Simulation summary

compound  symmetry  method  formation energy [eV/atom]
NaIrS2  R-3m  r2SCAN+rVV10  -0.84